Calculated properties

harmonic transition-state theory on RPBE//rev-vdW-DF2 gives the elementary step CH3C(C)N* + * → CH3CC* + N* on Co(0001) a 200 °C forward rate constant, log10(k/s⁻¹) of 3.8, a 300 °C forward rate constant, log10(k/s⁻¹) of 5.5, a 400 °C forward rate constant, log10(k/s⁻¹) of 6.8 and a log10 of the backward rate constant in site⁻¹ s⁻¹ at 300 °C and unit coverages of 3.6.
harmonic transition-state theory on r2SCAN+rVV10//rev-vdW-DF2 predicts that the elementary step CF2C(O)CHC(CF2)O* + * → CF2C(O)CHC(CF)O* + F* on Cu(111) (remark: the same calculation in rev-vdW-DF2 missed its lab check on barriers) has a 200 °C forward rate constant, log10(k/s⁻¹) of 4.0, a 300 °C forward rate constant, log10(k/s⁻¹) of 5.7, a 400 °C forward rate constant, log10(k/s⁻¹) of 6.9 and a log10 of the backward rate constant in site⁻¹ s⁻¹ at 300 °C and unit coverages of 6.6.
harmonic transition-state theory on optB88-vdW//rev-vdW-DF2 predicts that the H-elimination step cyclo[C(CHCH)CHCHCHCH]* → cyclo[C(CHC)CHCHCHCH]* + H* on an Ru(10-11) slab (remark: the same calculation in rev-vdW-DF2 missed its lab check on barriers) has a 200 °C forward rate constant, log10(k/s⁻¹) of 9.3, a 300 °C forward rate constant, log10(k/s⁻¹) of 10.0, a 400 °C forward rate constant, log10(k/s⁻¹) of 10.5 and a log10 of the backward rate constant in site⁻¹ s⁻¹ at 300 °C and unit coverages of 6.3.
harmonic transition-state theory on optB88-vdW//rev-vdW-DF2 predicts that the reaction chain-C6* → CCCCC* + C* on Si-terminated C54-TiSi2(111) (chain-C6: a chain of bare carbon atoms) (remark: the same calculation in rev-vdW-DF2 missed its lab check on barriers; the surface itself rearranges) has a 200 °C forward rate constant, log10(k/s⁻¹) of 1.2, a 300 °C forward rate constant, log10(k/s⁻¹) of 3.4, a 400 °C forward rate constant, log10(k/s⁻¹) of 5.0 and a log10 of the backward rate constant in site⁻¹ s⁻¹ at 300 °C and unit coverages of 0.3.
harmonic transition-state theory on RPBE//rev-vdW-DF2 predicts that the TiH(NH)* fragmentation step giving TiH* + NH* on a TiN(100) slab with an N/Ti mixed termination has a 200 °C forward rate constant, log10(k/s⁻¹) of -12.0, a 300 °C forward rate constant, log10(k/s⁻¹) of -7.7, a 400 °C forward rate constant, log10(k/s⁻¹) of -4.7 and a log10 of the backward rate constant in site⁻¹ s⁻¹ at 300 °C and unit coverages of 10.9.
harmonic transition-state theory on rev-vdW-DF2 gives splitting of MoO(OH)Br2* into co-products MoOBr2* and OH* on the (111) face of molybdenum (remark: this method missed its lab check on barriers) a 200 °C forward rate constant, log10(k/s⁻¹) of 9.8, a 300 °C forward rate constant, log10(k/s⁻¹) of 10.3, a 400 °C forward rate constant, log10(k/s⁻¹) of 10.7 and a log10 of the backward rate constant in site⁻¹ s⁻¹ at 300 °C and unit coverages of 7.7.
harmonic transition-state theory on r2SCAN+rVV10//rev-vdW-DF2 gives the surface reaction RhF6(ads) + BH2(ads) → RhF5(ads) + BH2F(ads) on Rh(111) (remark: the same calculation in rev-vdW-DF2 missed its lab check on barriers; the energy of spin polarization is rev-vdW-DF2's; the slab's lower magnetic state isn't used; further bonds break past the saddle) a base-10 logarithm of the per-site forward rate constant in s⁻¹ at 200 °C and unit coverages of 8.2, a base-10 logarithm of the per-site forward rate constant in s⁻¹ at 300 °C and unit coverages of 9.0, a base-10 logarithm of the per-site forward rate constant in s⁻¹ at 400 °C and unit coverages of 9.6 and a log10 of the backward rate constant in site⁻¹ s⁻¹ at 300 °C and unit coverages of 1.8.
harmonic transition-state theory on rev-vdW-DF2 gives the dissociation of SiHI3* into SiHI2* and I* on Si-terminated hexagonal MoSi2(10-11) (remark: this method missed its lab check on barriers; the saddle is mainly another motion than the bond's breaking; further bonds break past the saddle) a 200 °C forward rate constant, log10(k/s⁻¹) of 12.2, a 300 °C forward rate constant, log10(k/s⁻¹) of 12.3, a 400 °C forward rate constant, log10(k/s⁻¹) of 12.4 and a log10 of the reactive sticking coefficient at 300 °C of -0.1.
harmonic transition-state theory on r2SCAN+rVV10//rev-vdW-DF2 predicts that the splitting of surface-bound PF into adsorbed fluorine and phosphorus atoms on Al/Rh-terminated RhAl(110) (remark: the same calculation in rev-vdW-DF2 missed its lab check on barriers; the path may rise further; only an estimate, as no saddle converged) has a 200 °C forward rate constant, log10(k/s⁻¹) of 10.2, a 300 °C forward rate constant, log10(k/s⁻¹) of 10.6, a 400 °C forward rate constant, log10(k/s⁻¹) of 10.9 and a log10 of the backward rate constant in site⁻¹ s⁻¹ at 300 °C and unit coverages of 8.2.
harmonic transition-state theory on RPBE//rev-vdW-DF2 predicts that dissociation of adsorbed H2 into 2 H adatoms on the Al-terminated RuAl(100) surface has a 200 °C forward rate constant, log10(k/s⁻¹) of 0.2, a 300 °C forward rate constant, log10(k/s⁻¹) of 1.8, a 400 °C forward rate constant, log10(k/s⁻¹) of 2.9, a log10 of the backward rate constant in site⁻¹ s⁻¹ at 300 °C and unit coverages of 1.8 and a log10 of the reactive sticking coefficient at 300 °C of -10.3.
harmonic transition-state theory on optB88-vdW//rev-vdW-DF2 predicts that the reaction Mo(OH)Cl* → Mo(OH)* + Cl* on Mo/N-terminated β-Mo2N(001) (remark: the same calculation in rev-vdW-DF2 missed its lab check on barriers) has a 200 °C forward rate constant, log10(k/s⁻¹) of 5.5, a 300 °C forward rate constant, log10(k/s⁻¹) of 7.0, a 400 °C forward rate constant, log10(k/s⁻¹) of 8.1 and a log10 of the backward rate constant in site⁻¹ s⁻¹ at 300 °C and unit coverages of 9.3.
harmonic transition-state theory on optB88-vdW//rev-vdW-DF2 gives cyclo[C(CH2CH3)(O)CHCHCHCH](ads) → CH3CH2C(O)CHCHCHCH(ads) on Ir(111) (remark: the same calculation in rev-vdW-DF2 missed its lab check on barriers) a 200 °C forward rate constant, log10(k/s⁻¹) of 6.2, a 300 °C forward rate constant, log10(k/s⁻¹) of 7.5, a 400 °C forward rate constant, log10(k/s⁻¹) of 8.4 and a log10 k_r (s⁻¹) for the reverse reaction at 300 °C of 4.8.
harmonic transition-state theory on RPBE//rev-vdW-DF2 gives dissociation of adsorbed SiF4 into SiF3* and F* on Si-terminated CoSi2(111) a 200 °C forward rate constant, log10(k/s⁻¹) of -2.0, a 300 °C forward rate constant, log10(k/s⁻¹) of 0.5, a 400 °C forward rate constant, log10(k/s⁻¹) of 2.2, a log10 of the backward rate constant in site⁻¹ s⁻¹ at 300 °C and unit coverages of -0.4 and a log10 of the reactive sticking coefficient at 300 °C of -15.4.
harmonic transition-state theory on RPBE//rev-vdW-DF2 predicts that the reaction of adsorbed NH3 with adsorbed Br to form adsorbed NH2 and HBr on the N-terminated (10-11) surface of ε-TaN (remark: probably too high; only an estimate, as no saddle converged) has a base-10 logarithm of the per-site forward rate constant in s⁻¹ at 200 °C and unit coverages of -5.5, a base-10 logarithm of the per-site forward rate constant in s⁻¹ at 300 °C and unit coverages of -2.0, a base-10 logarithm of the per-site forward rate constant in s⁻¹ at 400 °C and unit coverages of 0.4 and a log10 of the backward rate constant in site⁻¹ s⁻¹ at 300 °C and unit coverages of 11.3.
harmonic transition-state theory on RPBE//rev-vdW-DF2 predicts that the reaction cyclo[C(CH2CH3)(SiH)CHCHCHCH]* → (EtCp)* + SiH* on Ni/Si-terminated NiSi(010) (axes b < a < c) has a 200 °C forward rate constant, log10(k/s⁻¹) of 5.7, a 300 °C forward rate constant, log10(k/s⁻¹) of 7.0, a 400 °C forward rate constant, log10(k/s⁻¹) of 7.9 and a log10 of the backward rate constant in site⁻¹ s⁻¹ at 300 °C and unit coverages of 3.0.
harmonic transition-state theory on RPBE//rev-vdW-DF2 gives the reaction CHNH* → HCN* + H* on Ni-terminated δ-Ni2Si(100) (axes b < a < c) a 200 °C forward rate constant, log10(k/s⁻¹) of 0.2, a 300 °C forward rate constant, log10(k/s⁻¹) of 2.6, a 400 °C forward rate constant, log10(k/s⁻¹) of 4.3 and a log10 of the backward rate constant in site⁻¹ s⁻¹ at 300 °C and unit coverages of 4.5.
harmonic transition-state theory on r2SCAN+rVV10//rev-vdW-DF2 predicts that the reaction MoF5* + SiI3* → MoF4* + SiFI3* on the Si-terminated Mo3Si(110) surface (remark: the same calculation in rev-vdW-DF2 missed its lab check on barriers) has a base-10 logarithm of the per-site forward rate constant in s⁻¹ at 200 °C and unit coverages of -0.1, a base-10 logarithm of the per-site forward rate constant in s⁻¹ at 300 °C and unit coverages of 2.1 and a base-10 logarithm of the per-site forward rate constant in s⁻¹ at 400 °C and unit coverages of 3.7.
harmonic transition-state theory on r2SCAN+rVV10//rev-vdW-DF2 gives the elementary step CH2C* + * → CHC* + H* on Ni(111) (remark: the same calculation in rev-vdW-DF2 missed its lab check on barriers) a 200 °C forward rate constant, log10(k/s⁻¹) of 6.3, a 300 °C forward rate constant, log10(k/s⁻¹) of 7.5, a 400 °C forward rate constant, log10(k/s⁻¹) of 8.3 and a log10 of the backward rate constant in site⁻¹ s⁻¹ at 300 °C and unit coverages of 5.6.
harmonic transition-state theory on rev-vdW-DF2 gives dissociation of adsorbed CH3C(CH2)CH2 into CH3C(CH)CH2* and H* on Al-terminated Al3Ta(110) (remark: this method missed its lab check on barriers) a 200 °C forward rate constant, log10(k/s⁻¹) of -0.2, a 300 °C forward rate constant, log10(k/s⁻¹) of 2.1 and a 400 °C forward rate constant, log10(k/s⁻¹) of 3.8.
harmonic transition-state theory on r2SCAN+rVV10//rev-vdW-DF2 gives SiHCl3* dissociation to SiCl3* + H* on the CoSi(100) surface exposing both Co and Si (remark: the same calculation in rev-vdW-DF2 missed its lab check on barriers; a pose with a barely broken bond is lower; it probably has a faster way to split; an earlier saddle may be higher; the slab's lower magnetic state isn't used; further bonds break past the saddle) a 200 °C forward rate constant, log10(k/s⁻¹) of 13.0, a 300 °C forward rate constant, log10(k/s⁻¹) of 13.1 and a 400 °C forward rate constant, log10(k/s⁻¹) of 13.1.
harmonic transition-state theory on optB88-vdW//rev-vdW-DF2 gives the reaction Ni(cyclo[C(CHCH3)CHCHCHCH])* → Ni* + cyclo[C(CHCH3)CHCHCHCH]* on Si-terminated NiSi2(111) (remark: the same calculation in rev-vdW-DF2 missed its lab check on barriers; a bond is so stretched that an adsorbate may be little more than its pieces) a 200 °C forward rate constant, log10(k/s⁻¹) of 11.7, a 300 °C forward rate constant, log10(k/s⁻¹) of 11.8 and a 400 °C forward rate constant, log10(k/s⁻¹) of 11.9.
harmonic transition-state theory on optB88-vdW//rev-vdW-DF2 gives dissociation of adsorbed SiH3N(CH3)2 into SiH2N(CH3)2* and H* on Si-terminated TaSi2(10-12) (remark: the same calculation in rev-vdW-DF2 missed its lab check on barriers) a 200 °C forward rate constant, log10(k/s⁻¹) of 12.4, a 300 °C forward rate constant, log10(k/s⁻¹) of 12.6, a 400 °C forward rate constant, log10(k/s⁻¹) of 12.7, a log10 of the backward rate constant in site⁻¹ s⁻¹ at 300 °C and unit coverages of 7.6 and a log10 of the reactive sticking coefficient at 300 °C of 0.0.
harmonic transition-state theory on optB88-vdW//rev-vdW-DF2 gives the reaction CHCHCHCC* → C2H2* + CHCC* on Si-terminated NbSi2(10-12) (remark: the same calculation in rev-vdW-DF2 missed its lab check on barriers; the barrier may be far too high, as the path may not begin at the reactant's lowest pose) a 200 °C forward rate constant, log10(k/s⁻¹) of -3.8, a 300 °C forward rate constant, log10(k/s⁻¹) of -0.7 and a 400 °C forward rate constant, log10(k/s⁻¹) of 1.4.
harmonic transition-state theory on r2SCAN+rVV10//rev-vdW-DF2 predicts that the reaction Co(CO)3(NO)* → Co(CO)2(NO)* + CO* on Al/Co-terminated CoAl(110) (remark: the same calculation in rev-vdW-DF2 missed its lab check on barriers; the slab's lower magnetic state isn't used) has a 200 °C forward rate constant, log10(k/s⁻¹) of 11.1, a 300 °C forward rate constant, log10(k/s⁻¹) of 11.3, a 400 °C forward rate constant, log10(k/s⁻¹) of 11.4, a log10 of the backward rate constant in site⁻¹ s⁻¹ at 300 °C and unit coverages of -2.8 and a log10 of the reactive sticking coefficient at 300 °C of 0.0.